PtPdSi2 [Pmn21], -1% biaxial strain in the (010) plane; DFT-r2SCAN; longest distance from Pd to its first shell of neighbours: 2.909 Å; strain normal to the (010) plane: 1.014 %